Calculated properties

initially clean Ir(100) after adsorption of 0.9 H atoms per nm², removal of one surface atom as Ir(g), in-plane supercell area: 1.18 nm2; rev-vdW-DF2//r2SCAN+rVV10 (remark: not checked against measurements; an upper bound); energy of removal at the most favourable site found, using surface ligands where any are needed 8.52 eV
glassy InGaZnO4, O atom (bonded to 1 In, 1 Ga and 1 Zn at 1.81 to 2.13 Å), pristine structure from quench run 4; r²SCAN (remark: such values missed their lab check; a learned potential made the glass); ¹⁷O quadrupolar coupling constant C_Q 4.00 MHz; quadrupolar asymmetry 0.31
beta-silicon nitride, O_N-P_Si associate, lowest-energy configuration for each charge state; DD-r2SCAN (remark: the pair may not be bound; not checked against measurements); Ω_rel for q = +2 with E_F at the valence-band maximum -3.1 Å3; relaxation volume in charge state +2 with the Fermi level at the conduction band minimum 1.4 Å3; slope of defect formation energy vs. (001) biaxial tensile strain, charge state +2, Fermi level at VBM 57 meV/%; strain sensitivity of the defect formation energy under [100] uniaxial tensile stress, signed minimum over orientations (q = +2, Fermi level at VBM) 3 meV/%; max. dE_f/dε over orientations (uniaxial stress ∥ [100], tensile ε > 0, q = +2, E_F = E_VBM) 25 meV/%
gas-phase reaction e + BaCl2 → BaCl + Cl⁺ + 2e; B2GP-PLYP-D3(BJ)//ωB97X-D3(BJ) (remark: not checked against measurements); reaction threshold energy from thermochemistry at 0 K 17.75 eV